Calculated properties

| crystal | system | method | remark | log10 of the uptake rate on Ru(0001) over that on methylated SiO2 (150 °C) | log10 of the uptake rate on Ru(0001) over that on methylated SiO2 (250 °C) | log10 of the uptake rate on Ru(0001) over that on methylated SiO2 (350 °C) |
|---|---|---|---|---|---|---|
| bare Ru(0001) versus amorphous SiO2 with 4.1 Si-CH3 per nm² | initial uptake of tricarbonyl(trimethylenemethane)ruthenium after the inhibitor aniline (100 Pa; a full layer wherever it stays), precursor at 10 Pa | transition-state theory on optB88-vdW//r2SCAN+rVV10 (no better than guessing on published processes) | r2SCAN+rVV10 missed its lab check on sticking probabilities; first steps on ideal surfaces, not a film's selectivity; one patch of a glass that a learned potential made; the slab may have a lower form; this approach missed its lab check on selectivity; uptake on Ru(0001) may be too high; uptake on methylated SiO2 is rough | 15.5 | 12.9 | 11.2 |